First-principles data

compound  symmetry  functional  absorption cross section per particle volume (C_abs/V) for a small sphere immersed in water, 400 to 700 nm [μm²/μm³]  absorption cross section per particle volume (C_abs/V) for a small sphere immersed in water, 700 to 1350 nm [μm²/μm³]
La3MgZn2  P4/mmm  r2SCAN meta-GGA  19  4.6
Ga5Cu6Ca3  Immm, no. 71  r2SCAN meta-GGA  22  4.1
AuCaSrBa2  P4/mmm, no. 123  r2SCAN meta-GGA  67  6.3
Sn7Pt2Ba3  Cmmm, no. 65  r2SCAN meta-GGA  20  5.7
Rh3La2Si  R-3m, no. 166  r2SCAN meta-GGA  14  5.0
ZnY8Te4S3  R-3m, no. 166  r2SCAN+rVV10  24  11
Ga2Ni3Mg  P6/mmm, no. 191  r2SCAN meta-GGA  23  4.1
La4Bi2AsN2  C2/m  r2SCAN+rVV10  7.7  7.0
CaAg8Bi3  P3m1  r2SCAN meta-GGA  14  4.4
Sn4ZnAg3Sr2  P-4m2, no. 115  r2SCAN meta-GGA  18  8.3
Ta3Rh7  C2/m  r2SCAN meta-GGA  7.5  3.7
Au6La2Si3  P-62m, no. 189  r2SCAN meta-GGA  19  5.9